DFT results

## non-crystalline In–Ga–Zn oxide with [In]:[Ga]:[Zn] = 3:1:1, O atom (of those within 4 Å) whose 1s level changes most at an O vacancy holding one H (charge +1)
LAK ΔSCF on r2SCAN geometries results
remark: not checked against measurements; a learned potential made the glass; without the cell's charged background, about 0.2 eV higher per unit of positive charge; some sites include a lasting rearrangement of the glass
core-level O 1s binding-energy shift (relative to its element's mean in the defect-free film, mean over 12 sites): 0.16 eV
core-level O 1s binding-energy shift (relative to its element's mean in the defect-free film, lowest of 12 sites): -0.34 eV
core-level O 1s binding-energy shift (relative to its element's mean in the defect-free film, highest of 12 sites): 1.08 eV

## NbF<sub>4</sub>(AsH<sub>3</sub>)⁺ formation from gas-phase NbF<sub>5</sub>(AsH<sub>3</sub>) (e⁻ + NbF<sub>5</sub>(AsH<sub>3</sub>) → NbF<sub>4</sub>(AsH<sub>3</sub>)⁺ + F + 2e⁻)
ωB97M-V//ωB97X-D3(BJ) results
remark: not checked against measurements
thermochemical threshold energy at 0 K: 12.69 eV

## beta-Ga<sub>2</sub>O<sub>3</sub>, defect pair of Li replacing Ga and N replacing O, most stable configuration of each charge state
DFT-r2SCAN results
remark: not checked against measurements
lowest principal value of the elastic dipole (positive if it expands the crystal) (charge +3, Fermi level at the valence band top): 6.1 eV
middle principal value of the elastic dipole (positive if it expands the crystal) (charge +3, Fermi level at the valence band top): 7.2 eV
highest principal value of the elastic dipole (positive if it expands the crystal) (charge +3, Fermi level at the valence band top): 12.1 eV

## GaN(0001), with three Cl for every four top Ga atoms, etch step *GaCl2 + *N + HF(g) + H2O(g) → *GaCl2-F + *N-H + H2O(g) (HF splitting its H-F bond over GaCl2 and N, with H2O as the proton's relay), 1.05 nm^2 surface supercell
RPBE//r2SCAN+rVV10 results
remark: not checked against measurements; a higher saddle may lie on the way; other bonds change too; the polar slab has an unscreened field; the saddle covers only a later part of the step
activation barrier (from the adsorbed state): 2.52 eV
transition-state energy (relative to the separated reactants): 2.43 eV

## initially bare Si0.5Ge0.5(100), with buckled dimers (p(2×2)), after adsorbing 1.6 Br per nm², reaction 1/2 Br2(g) → Br(surface), 1.23 nm^2 surface supercell
HSE06//r2SCAN+rVV10 results
remark: r2SCAN+rVV10 missed its lab check on metals; one random arrangement of the alloy
mean reaction energy (from zero up to this coverage): -2.01 eV

## Al<sub>3</sub>Sc intermetallic (Pm-3m), vacancy-mediated Ge diffusion, substituting for Al, as a complex with a vacant Al site
DFT-r2SCAN results
remark: this method missed its lab check
activation energy of diffusion at a fixed vacancy concentration: 0.93 eV

## Mo (Im-3m), vacancy-mediated Nb diffusion, substituting for Mo, as a complex with a vacant Mo site
PBEsol on r2SCAN geometries results
remark: not checked against measurements
migration barrier (in all three dimensions): 1.26 eV
top of the highest hop in which the guest moves (above the lowest guest-vacancy pair): 1.08 eV
solute-vacancy binding energy (positive if they attract): -0.01 eV

## a-InGaZnO<sub>4</sub> (cooling rate 3 K/ps), Zn atom (neighbours O at 1.89, 1.93, 2.09 and 2.23 Å; nearest metal Zn at 2.91 Å; 2.14 Å from the defect) at an O vacancy (charge +2; the missing O was bonded to 1 In, 1 Ga and 2 Zn; nearest metals Zn at 2.1 Å, Zn at 2.2 Å, Ga at 2.2 Å, In at 2.3 Å and Ga at 2.9 Å)
LAK ΔSCF on r2SCAN geometries results
remark: not checked against measurements; a learned potential made the glass; without the cell's charged background, about 0.2 eV higher per unit of positive charge
core-level Zn 2p binding-energy shift (relative to its element's mean in the defect-free film): 0.50 eV

## rutile TiO2 with 1 Mg for Ti and 2 interstitial H in 8 formula units, lowest arrangement found, stress-free, space group Cm, the ideal rutile cell's axes a ≤ b
PBEsol on r2SCAN+rVV10 geometries results
remark: this method missed its lab check
optical permittivity along a: 6.02
optical permittivity along b: 6.08
optical permittivity along c: 7.12

## gaseous GeF2Cl, name: chlorodifluorogermyl radical
ωB97X-D3(BJ) results
Hirshfeld charge on the Ge atom: 0.54 e
Hirshfeld charge on each F atom: -0.22 e
Hirshfeld charge on the Cl atom: -0.10 e
Hirshfeld spin population on the Ge atom: 0.65
Hirshfeld spin population on each F atom: 0.09
Hirshfeld spin population on the Cl atom: 0.17

## Ga–P bond cleavage in Ga(OH)<sub>2</sub>(H<sub>2</sub>O)-PH<sub>2</sub> (a cluster model of GaP) by HF in aqueous solution, extra explicit waters: 4, etchant: 1 M, path: new group binds to the metal first
LC-ωPBE-D3(BJ)/SMD//B3LYP-D4 results
remark: this method missed its lab check; the change with temperature is unreliable; the metal has fewer neighbors than in many solids, so may react far more easily than its film; the metal may hold too few waters; ωB97M-V's barriers on metals are below measured ones
log10 of the Eyring rate per bond in s⁻¹ (80 °C, 1 mol/L of etchant): 4.4

## gas-phase dissociative ionization e⁻ + iPrOH → CH3CH(CH2)OH⁺ (rearranged) + H + 2 e⁻, parent molecule: isopropanol
PBE0-D3(BJ)//ωB97X-D3(BJ) results
thermochemical threshold energy at 0 K: 9.92 eV

## ordered Hf<sub>0.5</sub>Zr<sub>0.5</sub>O<sub>2</sub> (Pc), Fe replacing Hf, polar orthorhombic phase, Hf and Zr in alternate (001) planes, charge -1, spin 5/2, about C1 symmetry, nucleus: O with 1 Fe at 1.97 Å, 1 Hf at 2.14 Å and 1 Zr at 2.14 Å, 1.97 Å from the atom with the most spin
r2SCAN on HSE06 geometries results
quadrupole coupling eQVzz/h of ¹⁷O: 2.03 MHz
net spin on the atom (in its Voronoi cell): 0.164 electrons

## gaseous IrBr2⁺, quintet, cation of: iridium dibromide
B2GP-PLYP-D3(BJ)//ωB97X-D3(BJ) results
remark: a ground state's spin is unsure
electronic energy of the triplet relative to the quintet: 0.06 eV

## non-crystalline In–Ga–Zn oxide with [In]:[Ga]:[Zn] = 1:1:2, Zn atom (bonded to 4 O; 3.80 Å from the defect) at an O vacancy (charge +2; the missing O was bonded to 1 In and 3 Zn; nearest metals In at 2.1 Å, Zn at 2.3 Å, Zn at 2.5 Å, Zn at 2.8 Å and Ga at 3.4 Å)
DFT-r2SCAN results
remark: not checked against measurements; a learned potential made the glass; without the cell's charged background, about 0.2 eV higher per unit of positive charge; with the core hole its sign may differ
initial-state Zn 1s binding-energy shift (relative to its element's mean in the defect-free film): 0.00 eV
initial-state Zn 1s binding-energy shift (relative to the same atom without the defect): 0.06 eV

## thermal ALD recipe for PtSi (pulse order: Pt(CH<sub>2</sub>CHCH<sub>2</sub>)<sub>2</sub>, SiH<sub>3</sub>N(CH<sub>3</sub>)<sub>2</sub>) on PtSi(011) with Si surface termination (b < a < c cell), doses: 10 Pa for 2 s then 100 Pa for 10 s, with 5 s purges
a mean-field microkinetic model on optB88-vdW//rev-vdW-DF2 (worse than guessing on published processes) results
remark: this model missed its lab check; growth from the precursor alone may be false; the model has no sink for the precursor's carbon, so any that stays limits growth; saturation is unsure, as dense layers rebuild the surface; self-limited growth, with solid C favoured
net Pt growth per cycle (100 °C): 2.4 atoms/nm²
net Si growth per cycle (100 °C): 2.1 atoms/nm²

## water-induced Ge–H bond scission in the Ge(GeH<sub>3</sub>)<sub>2</sub>F–H cluster model of Ge in aqueous media, pure water, 3 explicit water molecules added, via the associative pathway
ωB97M-V/C-PCM//B3LYP-D4 results
remark: this method missed its lab check; no saddle was found, so a constrained structure stands in for it
Gibbs energy of the first transition state relative to the separated reactants (Ge-O forms, 25 °C): 33.6 kJ/mol

## Sb in place of one W atom 4.4 Å below the W(110) surface
r2SCAN+rVV10 on rescaled rev-vdW-DF2 geometries results
remark: the same calculation in rev-vdW-DF2 missed its lab check on pure metals
substitution energy (Sb taken from gaseous SbH3 minus 3/2 H2, W returned to solid W): 0.76 eV

## Ca<sub>5</sub>Cu<sub>2</sub>Cd intermetallic (I4/mcm), r2SCAN-relaxed structure
DFT-r2SCAN results
ballistic conductance per area (across the (001) plane): 0.309 ×10¹⁵ S/m²
ballistic conductance per area (across the (100) plane): 0.376 ×10¹⁵ S/m²
ballistic conductance per area (across the (110) plane): 0.375 ×10¹⁵ S/m²
ballistic conductance per area (across the (101) plane): 0.361 ×10¹⁵ S/m²
ballistic conductance per area (across the (111) plane): 0.372 ×10¹⁵ S/m²

## single Ir adatom on the Ir_0.75Pt_0.25 surface alloy on Ir(111) (alloyed in the top layer only)
RPBE results
remark: not checked against measurements; the added element's arrangement is assumed
hopping diffusion barrier in the easiest direction: 0.875 eV

## gaseous MoMe⁻, quintet, anion of: methylmolybdenum
B2GP-PLYP-D3(BJ)//ωB97X-D3(BJ) results
remark: spin-contaminated
electronic energy of the septet relative to the quintet: 0.32 eV

## bare TiO<sub>2</sub> anatase (101) surface, F atom (in F5Mo; bonded to Mo, and to Ti of the surface; one of 2 alike) of reacted MoF6 (split into F5Mo (on O and Ti) and F (on Ti)), adsorption density 0.86 nm⁻²
HSE06 ΔSCF on r2SCAN+rVV10 geometries results
remark: not checked against measurements; other products may be lower
core-level F 1s binding-energy shift (relative to F bonded to Mo in gaseous MoF6): -2.29 eV

## free-standing (011) slab of monoclinic (P21/c) ZrO<sub>2</sub> with 8 cation layers, each face with 3 O exchanged for NH per 38 Å²
r2SCAN+rVV10 results
remark: not checked against measurements
mean bond length in cation layer 1 (counted from the surface, mean of both faces): 2.108 Å
mean bond length in cation layer 2 (counted from the surface, mean of both faces): 2.162 Å
mean bond length in cation layer 3 (counted from the surface, mean of both faces): 2.146 Å
mean bond length in cation layer 4 (counted from the surface, mean of both faces): 2.141 Å

## amorphous Al<sub>2</sub>O<sub>3</sub> with 7.2 OH/nm², reaction O-H* + AlMe3 → O-AlMe2* + CH4 (AlMe3 = trimethylaluminium) at a full inhibitor layer of acetic acid (bound by AcOH + OH* → C2H3O2* + H2O; 5.4 per nm²), less one molecule per cell,, simulation cell cross-section 1.11 nm²
rev-vdW-DF2//r2SCAN+rVV10 results
remark: not checked against measurements; one patch of a glass that a learned potential made; the reference layer relaxed to a lower form; the slab has a lower form
reaction energy (from the separated reactants to the adsorbed products): -2.15 eV
reaction energy (from the separated reactants to the separated products): -2.04 eV

## Se diffusion along the Σ9 (221)[1-10] symmetric tilt grain boundary in fcc Ag
DFT-r2SCAN results
remark: this method missed its lab check
migration barrier of the pair of substitutional Se and a vacancy on Ag sites (along [1-10]): 0.23 eV
migration barrier of the pair of substitutional Se and a vacancy on Ag sites (along [11-4]): 0.55 eV
migration barrier of the Se interstitial or interstitialcy (along [1-10]): 0.42 eV
migration barrier of the Se interstitial or interstitialcy (along [11-4]): 0.66 eV

## non-crystalline Si<sub>3</sub>N<sub>4</sub> with 4.3 surface NH<sub>2</sub> and 4.3 surface NH per square nanometer, reaction [C2HN3]H* + RuO4 → [C2HN3]ORuO2(OH)* at a full inhibitor layer of 1,2,4-triazole (bound by triazole + NH2* → C2H2N3* + NH3; 3.4 per nm²), less one molecule per cell,, simulation cell cross-section 1.16 nm²
r2SCAN+rVV10 results
remark: one patch of a glass that a learned potential made; the slab has a lower form
Bader charge of the reacting C atom at the transition state: 0.98 e
Bader charge of the reacting H atom at the transition state: 0.27 e

## amorphous SiO2 with 4.1 OH per nm², carrying the product of O-H* + Mo(NtBu)2(NMe2)2 → O-Mo(NtBu)2(NMe2)* + HNMe2, reaction Mo(NtBu)2(NMe2)* + H2 → MoH(NtBu)2* + HNMe2, 1.45 nm² cell, gas at 10 Pa
transition-state theory on rev-vdW-DF2//r2SCAN+rVV10 results
remark: not checked against measurements; one patch of a glass that a learned potential made; the slab has a lower form
Arrhenius activation energy of the reaction from the adsorbed state (250 °C): 1.25 eV
log10 of the rate constant of the reaction from the adsorbed state in s⁻¹ (250 °C): -1.8
log10 of the reverse rate constant in s⁻¹ (250 °C): 3.1
Arrhenius activation energy of desorption of the gaseous product (250 °C): 0.77 eV
log10 of the rate constant of desorption of the gaseous product in s⁻¹ (250 °C): 10.0
log10 of the reaction probability per collision (250 °C): -14.5

## dissociation of adsorbed CH<sub>3</sub>CH<sub>2</sub>CH<sub>2</sub> into adsorbed CH<sub>3</sub>CH<sub>2</sub>CH and H on Si/Ti-terminated C54 TiSi<sub>2</sub>(131) (a < b < c setting)
harmonic transition-state theory on r2SCAN+rVV10//rev-vdW-DF2 results
remark: the same calculation in rev-vdW-DF2 missed its lab check on barriers
log10 of the forward rate constant in s⁻¹ (200 °C): 5.7
log10 of the forward rate constant in s⁻¹ (300 °C): 7.0
log10 of the forward rate constant in s⁻¹ (400 °C): 7.9
log10 of the backward rate constant in s⁻¹ (300 °C, per site at unit coverages): 5.2

## Mo(CO) adsorbate on Mo<sub>5</sub>Si<sub>3</sub>(110), Si-terminated
rev-vdW-DF2 results
remark: this method missed its lab check
formation energy (against Mo(s), CH4(g), H2O(g) and H2(g)): 1.92 eV

## otherwise Cl-covered Si(001)-2×1, reaction C2H4(g) → C2H4* (addition to dangling bonds; one C atom bonds to each site) at the two atoms of one dimer (bare Si and bare Si), 2.36 nm² cell
transition-state theory on r2SCAN+rVV10 results
remark: this method missed its lab check on barriers
log10 of the rate constant of crossing the barrier in s⁻¹ (from the adsorbed state, 400 °C): 12.1
log10 of the rate constant of crossing the barrier in s⁻¹ (from the adsorbed state, 600 °C): 12.1
log10 of the rate constant of crossing the barrier in s⁻¹ (from the adsorbed state, 800 °C): 12.2
log10 of the rate constant of crossing the barrier in s⁻¹ (from the adsorbed state, 1000 °C): 12.2

## zinc blende BN, As replacing B
DFT-HSE06 results
zero phonon line (hole capture at charge +1): 3.96 eV
relaxation energy (hole capture at charge +1): 1.43 eV
mean phonon energy (hole capture at charge +1): 97 meV
lower bound on the Huang Rhys factor (hole capture at charge +1): 14.8
classical barrier to nonradiative capture (hole capture at charge +1): 1.12 eV
emission peak if radiative (hole capture at charge +1): 2.53 eV

## gas-phase reaction Al(CH3CH(CH2)CH3)2(hfac) → AlH(CH3CH(CH2)CH3)(hfac) + CH3C(CH2)CH3, hfac: hexafluoroacetylacetonate
transition-state theory on ωB97M(2)//PBE0-D3(BJ) with Lindemann falloff results
remark: the same calculation in ωB97M-V missed its lab check on main-group rates
log10 of the rate constant in s⁻¹ (300 °C, in 100 Pa of N2): -4.6